DFT results

Task: estimate the r²SCAN on r²SCAN+rVV10 geometries result for a Cl atom (bonded to Ga) of intact adsorbed GaCl3 on adsorbate-free Ir(111) (adsorbate coverage of 0.98 per nm²) (remark: at best metastable, as a reacted form is lower).
Answer: Cl Bader charge (ground state) -0.55 e